Crystal & Symmetry & Case & Method & Remark & Result \\
\hline
Li$_2$YSbSe$_4$ & #10 & - & PBEsol & - & static permittivity 51.0 \\
Fe$_3$CoMn$_2$ & #123 & - & PBEsol & doubtful & spin polarisation near the Fermi level -14.96 %; largest spin moment on one atom 1.604 μB \\
delta-Al3Ni2 & P-3m1 & -2% uniaxial strain along [11-20] & MEAM (force field) & without LO-TO splitting & top optical phonon 441 cm-1 \\
HfPtSSe$_3$ & #6 & - & rVV10 & without LO-TO splitting & top optical phonon 353 cm-1 \\
TaIr$_7$ & #225 & - & SevenNet-0 (machine-learned potential) & - & lowest optical phonon at the zone centre (negative if imaginary) 55.61 cm⁻¹ \\
Zr$_3$NiAgCuAl$_3$ & #174 & - & r2SCAN & - & energy of formation -0.50 eV/atom \\
In$_5$Sn & #5 & - & PBEsol & - & calculated band gap 0.00 eV \\
Cd$_6$ZnTe$_7$ & #160 & - & PBEsol & - & hole mass (harmonic mean over directions) 0.149 m_e; shear modulus (Hill average) 14.92 GPa; Young's modulus (Hill average) 40.04 GPa; elastic constant C11 65.06 GPa; elastic constant C12 31.61 GPa \\
CaScCu$_2$Ge$_2$ & #164 & - & PBEsol & - & bulk modulus 79 GPa \\
Na$_3$IF$_2$ & #164 & - & HSE06 & - & mean electron mass 0.48 m_e \\
As2TeSeCl2 & P-1 & - & PET-OMat-S+D3(BJ) (machine-learned potential) & - & shear modulus (Hill average) 10.41 GPa; Young's modulus (Hill average) 27.17 GPa; highest zone-centre vibration of the computed cell 256.6 cm⁻¹; Poisson's ratio (Hill average) 0.305 \\
BaYBS$_4$ & #12 & on the lattice of BaBiBS4 & SCAN & - & calculated band gap 2.18 eV \\